[ωB97M-V//ωB97X-D3(BJ)] gas-phase dissociation WOCl4(py)⁺ → WCl4(py) + O⁺, py: pyridine (remark: not checked against measurements): dissociation energy at 0 K = 9.92 eV
[ωB97M-V//ωB97X-D3(BJ)] gas-phase dissociation Pt(NH2)(acac)⁺ → Pt(acac) + NH2⁺, acac: acetylacetonato (remark: not checked against measurements): dissociation energy at 0 K = 7.06 eV
[ωB97M-V//ωB97X-D3(BJ)] gas-phase dissociation TeMe(NHtBu)⁻ → TeMe + NHtBu⁻ (remark: not checked against measurements): dissociation energy at 0 K = 1.30 eV
[ωB97M-V//ωB97X-D3(BJ)] the gas-phase dissociation Sc(OEt)3⁺ → Sc(OEt)2⁺ + OEt (remark: not checked against measurements; a structure keeps a stray imaginary mode): dissociation energy at 0 K = 1.71 eV
[ωB97M-V//ωB97X-D3(BJ)] gas-phase dissociation La(OH)(OEt)2⁺ → La(OEt)2⁺ + OH (remark: not checked against measurements): dissociation energy at 0 K = 1.71 eV
[ωB97M-V//ωB97X-D3(BJ)] anion fragmentation (AsCl2(NiPr2)⁻ → AsCl2 + NiPr2⁻, gas phase) (remark: not checked against measurements): dissociation energy at 0 K = 3.12 eV
[ωB97M-V//ωB97X-D3(BJ)] gas-phase dissociation WF6(thf)⁺ (in loosely held pieces) → WF6 + THF⁺, thf: tetrahydrofuran (remark: not checked against measurements): dissociation energy at 0 K = 0.24 eV
[ωB97M-V//ωB97X-D3(BJ)] gas-phase dissociation W(CO)4(thf)⁺ → W(CO)3(thf)⁺ + CO, thf: tetrahydrofuran (remark: not checked against measurements; far from the other functionals): dissociation energy at 0 K = 1.57 eV
[ωB97M-V//ωB97X-D3(BJ)] the gas-phase dissociation Sb(NEtMe)2(OH)⁻ → Sb(NEtMe)2⁻ + OH (remark: not checked against measurements; the ion is at best metastable): dissociation energy at 0 K = 2.44 eV
[ωB97M-V//ωB97X-D3(BJ)] gas-phase dissociation Te(NEtMe)2⁺ → Te(NEtMe)⁺ + NEtMe (remark: not checked against measurements; a ground state's spin is unsure; spin-contaminated; the ion is at best metastable): dissociation energy at 0 K = 2.11 eV
[ωB97M-V//ωB97X-D3(BJ)] gas-phase dissociation ZnEt(NiPr2)⁺ → ZnEt + NiPr2⁺ (rearranged) (remark: not checked against measurements): dissociation energy at 0 K = 0.66 eV
[ωB97M-V//ωB97X-D3(BJ)] gas-phase dissociation TePh2⁻ → TePh + Ph⁻ (remark: not checked against measurements; the ion is at best metastable): dissociation energy at 0 K = 1.47 eV
[ωB97M-V//ωB97X-D3(BJ)] the gas-phase dissociation SnCl2(NMe2)2⁺ → SnCl2(NMe2) + NMe2⁺ (rearranged) (remark: not checked against measurements): dissociation energy at 0 K = 0.07 eV
[ωB97M-V//ωB97X-D3(BJ)] gas-phase dissociation RuH(iPr-amd)(CO)2⁺ → RuH(CO)2 + iPr-amd⁺ (rearranged), iPr-amd: N,N'-diisopropylacetamidinato (remark: not checked against measurements): dissociation energy at 0 K = 2.63 eV
[ωB97M-V//ωB97X-D3(BJ)] gas-phase dissociation PtHMe(cod)⁻ → PtH(cod) + CH3⁻, cod: 1,5-cyclooctadiene (remark: not checked against measurements; the ion is at best metastable; a dipole-bound anion wouldn't show in this basis): dissociation energy at 0 K = 2.91 eV
[ωB97M-V//ωB97X-D3(BJ)] the gas-phase dissociation BCl(NMe2)2⁺ → BCl(NMe2) + NMe2⁺ (rearranged) (remark: not checked against measurements): dissociation energy at 0 K = 2.62 eV